DFT results

Gd₂RuPt in P4/mmm, U: 5, valence: 3 | r2SCAN+U, with Gd³⁺ and U = 5 eV | r2SCAN+U energy of the highest occupied 4f state: -7.4 eV | bottom of the unoccupied 4f states (r2SCAN+U): 4.3 eV
Gd₃Al₅O₁₂ garnet, U: 5, valence: 3 | r2SCAN+U, with Gd³⁺ and U = 5 eV | r2SCAN+U energy of the highest occupied 4f state: -4.2 eV | bottom of the unoccupied 4f states (r2SCAN+U): 7.4 eV